Computed values

According to r²SCAN, CaAu2 [Imma] (cell parameters taken from CaZn2) has a near-Fermi-level density of states (DOS, window half-width ≈ 0.2 eV) of 0.326 states/eV per atom, a directionally averaged bare plasma frequency of 5.383 eV and a ⟨ρλ⟩ (orientational average) of 15.03 10⁻¹⁶ Ω m².
At the r²SCAN level, CaHfV2O8 [I-4m2] shows a minimum optical phonon frequency ω_min at the Γ point (imaginary modes negative) of 90.72 1/cm, a lattice thermal conductivity at 300 K, averaged over x, y and z of 4.825 W/(m K), a κ_lat ⊥ c at 300 K of 4.597 W/(m K), a c-axis κ_lat at 300 K of 5.281 W/(m K) and an average lattice thermal conductivity of the isotopically pure crystal at 300 K of 4.833 W/(m K).
At the MACE-MPA-0+D3(BJ) (machine-learned potential) level, γ-GaSe [R3m] (+2.4% uniaxial strain along [1-100], other dimensions held) shows a strain energy of 3.808 meV per atom and a σ_uniaxial (tensile > 0) of 2.022 GPa.
According to r²SCAN, PbGe3 [R3m] has a near-Fermi-level density of states (DOS, window half-width ≈ 0.2 eV) of 0.106 states/eV per atom.